DFT results

compound & symmetry & system & functional & remark & bond-stretching force constant k between Ge and its nearest Si neighbor [eV/Å²] & k_stretch(Ge–Si) for the 2nd–4th closest Si atoms to Ge [eV/Å²] \\
\hline
4H-SiC & P63mc & Ge on C's site, 4H polytype, hexagonal (h) C site, charge +1, 1 unpaired electron & DFT (PBEsol) & rough, as its electronic state depends on the k-points; sensitive to a small gap between the defect's levels & 16.1 & 12.9 \\